Calculated properties

When the reaction O-H* + TiCp(OMe)3 → O-Ti(C5H5)(OMe)2* + MeOH (first ligand exchange) on α-cristobalite SiO2(101) at a hydroxyl coverage of 4.9 nm⁻² (one OH per silanol Si) (cell area 1.63 nm²) is calculated with HSE06-D3(BJ)//r2SCAN+rVV10 with a ωB97M-V cluster correction (remark: r2SCAN+rVV10 missed its lab check on barriers), the activation barrier (from the adsorbed state) is 0.60 eV, the transition-state energy (relative to the separated reactants) is -0.78 eV, the reverse barrier (from the adsorbed products) is 0.79 eV and the overall barrier (largest rise from any state to a later one, desorption included) is 0.65 eV.
When the etch step (*Ge)SiBr3 + HCl(g) → *GeH + SiBr3Cl(g) (HCl breaking the last Si-Ge back bond) on slab of Ge(111) whose top-layer atoms are each capped with one H (cell area 1.25 nm²) is calculated with rev-vdW-DF2//r2SCAN+rVV10 (remark: r2SCAN+rVV10 missed its lab check on barriers), the activation barrier (from the adsorbed state) is 1.88 eV, the transition-state energy (relative to the separated reactants) is 1.68 eV, the reverse barrier (from the adsorbed products) is 2.10 eV and the overall barrier (largest rise from any state to a later one, desorption included) is 1.88 eV.
We ran ωB97M-V//r2SCAN+rVV10 on the etch step (*N)2SiF2 + HF(g) + H2O(g) → (*N)SiF3 + *NH + H2O(g) (HF breaking the Si-N back bond, with H2O as the proton's relay; once the site has reacted with 1 HF; the site also has a dative bond to *NH2) on β-Si3N4 (0001) slab with 6.0 surface NH2 and 6.0 surface NH per square nanometer (1.50 nm² supercell) (remark: r2SCAN+rVV10 missed its lab check on barriers; a higher saddle may lie on the way; a lower path may exist) and found that its activation barrier (from the adsorbed state) is 1.18 eV, its transition-state energy (relative to the separated reactants) is -0.06 eV and its reverse barrier (from the adsorbed products) is 1.09 eV.
When the etch step (*Ge)GeCl3 + *Si-Cl → *Ge-*Si + GeCl4(g), where the two that stay were already bonded before the step (GeCl4 leaving, with a neighbour's Cl; once the site has reacted with 2 HCl) on Si0.5Ge0.5(100)-(2×1), with one Cl on each dimer atom (at the Ge that starts bonded to Cl at 2.15, Cl at 2.15, Cl at 2.16 and Ge at 2.49 Å, whose 2.49 Å bond breaks, 1.22 nm² cell) is calculated with RPBE//r2SCAN+rVV10 (remark: r2SCAN+rVV10 missed its lab check on barriers; includes the strain of a crowded layer; one random arrangement of the alloy), the activation barrier is 0.46 eV.